First-principles data

Y adatom on Al/Y-terminated C15 Al2Y(110), non-reconstructed surface, lowest-γ termination / RPBE (remark: the same calculation in r2SCAN missed its lab check on pure metals' adatoms; its lowest form is Y on Al's site plus Al adatom; uses lower magnetic states in which it wasn't relaxed; this ideal face wouldn't be stable in equilibrium) / migration energy barrier in the [-110] direction 1.61 eV / diffusion activation energy parallel to [-110], including the defect formation energy, for the stoichiometric crystal at 300 °C 1.96 eV / hopping barrier along [-110] measured from the deepest metastable state on the hop path 1.28 eV
neutral He atom interacting with a neutral Xe atom in vacuum, lowest state found, referenced to the free atoms / scalar-relativistic ωB97M-V (remark: the same calculation in r2SCAN missed its lab check on noble gases' repulsion below 80 eV) / interatomic potential at 1.4 Å 10.11 eV / interatomic potential at 1.5 Å 7.577 eV / interatomic potential at 1.6 Å 5.647 eV / interatomic potential at 1.8 Å 3.072 eV / interatomic potential at 2 Å 1.625 eV / interatomic potential at 2.2 Å 0.836 eV
neutral C atom interacting with a neutral Si atom in vacuum, lowest state found, referenced to the free atoms / scalar-relativistic ωB97M-V (remark: not checked against measurements) / interatomic potential at 0.7 Å 85.73 eV / interatomic potential at 0.8 Å 54.75 eV / interatomic potential at 0.9 Å 34.66 eV / interatomic potential at 1 Å 20.64 eV / interatomic potential at 1.1 Å 10.95 eV / interatomic potential at 1.2 Å 4.578 eV
step in which adsorbed CCHCHC and adsorbed O react to give adsorbed CCHCC and adsorbed OH on Co(0001) / harmonic transition-state theory on optB88-vdW//rev-vdW-DF2 (remark: the same calculation in rev-vdW-DF2 missed its lab check on barriers) / common logarithm of the rate constant of the forward reaction in s⁻¹ per site, at 200 °C and unit coverages -5.2 / common logarithm of the rate constant of the forward reaction in s⁻¹ per site, at 300 °C and unit coverages -2.0 / common logarithm of the rate constant of the forward reaction in s⁻¹ per site, at 400 °C and unit coverages 0.3 / log10(k_rev/s⁻¹) at 300 °C, per site at unit coverages 3.6